Hg on Ga's site in InGaZnO4 (P2/m) (Ga and Zn ordered in rows, charge -1, atom: Ga with 5 O at 1.88 to 1.97 Å, 3.2 Å from the defect) was studied in r²SCAN, where its QTAIM atomic charge of Ga in the ground state equals 1.93 e and its change in Ga Bader charge relative to the perfect crystal equals 0.00 e.

The reaction O-GaMe2* + NH3 → O-GaMe(NH2)* + CH4 (co-reactant's ligand exchange; following O-H* + GaMe3 → O-GaMe2* + CH4; the grafted Ga is bonded to one O and one OH of the surface) on α-cristobalite SiO2(101) with 4.9 single silanols per nm² (1.63 nm² cell) was studied in transition-state theory on RPBE//r2SCAN+rVV10 (remark: r2SCAN+rVV10 missed its lab check on barriers), where its log10 of the rate coefficient in s⁻¹ for crossing the barrier out of the adsorbed state at 400 °C equals 1.4.